Simulation summary

amorphous In-Ga-Zn oxide (In:Ga:Zn = 4:2:3), O atom (bonded to 1 In and 3 Zn; 3.71 Å from the defect) at interstitial H (charge -1; as a hydroxyl; nearest metals Zn at 2.3 Å, Zn at 2.3 Å, Zn at 2.5 Å, In at 2.7 Å and In at 3.1 Å)
functional: r2SCAN
remark: not checked against measurements; a learned potential made the glass; it may ionize in a larger cell; metals trap two of the electrons, and in HSE06 such forms are almost never as stable as charge +1; without the cell's charged background, about 0.2 eV higher per unit of positive charge; with the core hole its sign may differ
initial-state O 1s binding energy relative to the average for oxygen in the defect-free film: 0.15 eV
O 1s BE shift (initial state only, same atom, defective minus pristine): -0.17 eV

amorphous InGaZnO₄, O atom (bonded to 1 In and 3 Zn; 3.28 Å from the defect) at an O vacancy holding one H (charge +1; as H on metal; the missing O was bonded to 3 In and 1 Zn; nearest metals Zn at 1.8 Å, In at 2.1 Å, In at 2.4 Å, In at 2.5 Å and Ga at 3.6 Å)
functional: r2SCAN
remark: not checked against measurements; a learned potential made the glass; without the cell's charged background, about 0.2 eV higher per unit of positive charge; with the core hole its sign may differ
initial-state O 1s binding energy relative to the average for oxygen in the defect-free film: -0.08 eV
O 1s BE shift (initial state only, same atom, defective minus pristine): 0.03 eV

amorphous In-Ga oxide (In:Ga = 3:1), O atom (neighbours In at 2.07 Å (which has 4 O), In at 2.15 Å (6 O), In at 2.20 Å (6 O); 2.83 Å from the defect) at an O vacancy (charge 0; the missing O was bonded to 2 In and 1 Ga; nearest metals Ga at 1.6 Å, In at 2.0 Å, In at 2.2 Å, Ga at 3.0 Å and In at 3.5 Å)
functional: r2SCAN
remark: not checked against measurements; a learned potential made the glass; with the core hole its sign may differ
initial-state O 1s binding energy relative to the average for oxygen in the defect-free film: 0.23 eV
O 1s BE shift (initial state only, same atom, defective minus pristine): 0.28 eV

amorphous In-Zn oxide (In:Zn = 1:1), O atom (bonded to 3 In and 1 Zn; to 2 In and 2 Zn without the defect; 2.68 Å from the defect) at an O vacancy holding one H (charge -1; as H on metal; the missing O was bonded to 2 In and 1 Zn; nearest metals In at 1.6 Å, In at 1.8 Å, Zn at 2.3 Å, In at 3.2 Å and In at 3.3 Å)
functional: r2SCAN
remark: not checked against measurements; a learned potential made the glass; the structure isn't a minimum in HSE06; it may ionize in a larger cell; metals trap two of the electrons, and in HSE06 such forms are almost never as stable as charge +1; without the cell's charged background, about 0.2 eV higher per unit of positive charge; with the core hole its sign may differ
initial-state O 1s binding energy relative to the average for oxygen in the defect-free film: 0.16 eV
O 1s BE shift (initial state only, same atom, defective minus pristine): 0.01 eV

amorphous In-Zn oxide (In:Zn = 1:5), O atom (bonded to 1 In and 3 Zn; 3.59 Å from the defect) at interstitial H (charge +1; as a hydroxyl; nearest metals Zn at 2.4 Å, In at 2.8 Å, Zn at 2.8 Å, Zn at 2.8 Å and In at 2.9 Å)
functional: r2SCAN
remark: not checked against measurements; a learned potential made the glass; includes a lasting rearrangement of the glass; without the cell's charged background, about 0.2 eV higher per unit of positive charge; with the core hole its sign may differ
initial-state O 1s binding energy relative to the average for oxygen in the defect-free film: -0.39 eV
O 1s BE shift (initial state only, same atom, defective minus pristine): -0.16 eV

amorphous indium gallium zinc oxide with an atomic ratio of In:Ga:Zn = 2:1:2, O atom (neighbours Zn at 1.93 Å (which has 4 O), In at 2.09 Å (5 O), In at 2.14 Å (6 O); 2.01 Å from the defect) at an O vacancy (charge +2; the missing O was bonded to 2 In and 2 Zn; nearest metals Zn at 1.8 Å, In at 2.3 Å, Zn at 2.9 Å, In at 2.9 Å and Zn at 3.2 Å)
functional: r2SCAN
remark: not checked against measurements; a learned potential made the glass; without the cell's charged background, about 0.2 eV higher per unit of positive charge; with the core hole its sign may differ
initial-state O 1s binding energy relative to the average for oxygen in the defect-free film: -0.09 eV
O 1s BE shift (initial state only, same atom, defective minus pristine): 0.46 eV

amorphous In-Zn-O with In:Zn = 5:1, O atom (bonded to 3 In and 1 Zn; 3.89 Å from the defect) at interstitial H (charge -1; as a hydroxyl; nearest metals In at 2.6 Å, In at 2.7 Å, In at 2.8 Å, In at 2.9 Å and In at 2.9 Å)
functional: r2SCAN
remark: not checked against measurements; a learned potential made the glass; it may ionize in a larger cell; metals trap two of the electrons, and in HSE06 such forms are almost never as stable as charge +1; includes a lasting rearrangement of the glass; without the cell's charged background, about 0.2 eV higher per unit of positive charge; with the core hole its sign may differ
initial-state O 1s binding energy relative to the average for oxygen in the defect-free film: 0.19 eV
O 1s BE shift (initial state only, same atom, defective minus pristine): 0.05 eV

amorphous indium gallium zinc oxide with an atomic ratio of In:Ga:Zn = 1:3:6, O atom (bonded to 3 Zn; 3.59 Å from the defect) at an O vacancy holding one H (charge +1; as H on metal; the missing O was bonded to 2 Ga and 1 Zn; nearest metals Ga at 1.8 Å, Zn at 2.3 Å, Ga at 2.3 Å, Zn at 3.1 Å and Ga at 3.1 Å)
functional: r2SCAN
remark: not checked against measurements; a learned potential made the glass; without the cell's charged background, about 0.2 eV higher per unit of positive charge; with the core hole its sign may differ
initial-state O 1s binding energy relative to the average for oxygen in the defect-free film: -0.25 eV
O 1s BE shift (initial state only, same atom, defective minus pristine): 0.04 eV